DFT results

Au5Al2Sn2 (P-1, No. 2) by DFT-r2SCAN => 5p orbital population per Sn atom (occupied states) 2.6, barycentre of the filled part of the Sn 5p band referenced to the Fermi energy -3.57 eV
Ca2MgZn (P4/mmm) by DFT-r2SCAN => 3d orbital population per Zn atom (occupied states) 10, barycentre of the filled part of the Zn 3d band referenced to the Fermi energy -7.13 eV
Pd5Al2 (Ibam, No. 72) by DFT-r2SCAN => 4d orbital population per Pd atom (occupied states) 9.4, barycentre of the filled part of the Pd 4d band referenced to the Fermi energy -3.03 eV, 3p orbital population per Al atom (occupied states) 1.9, barycentre of the filled part of the Al 3p band referenced to the Fermi energy -3.79 eV
Mg4ZrPt15 (P4/mmm, No. 123) by DFT-r2SCAN => 4d orbital population per Zr atom (occupied states) 3.0, barycentre of the filled part of the Zr 4d band referenced to the Fermi energy -3.66 eV, 5d orbital population per Pt atom (occupied states) 9.0, barycentre of the filled part of the Pt 5d band referenced to the Fermi energy -3.35 eV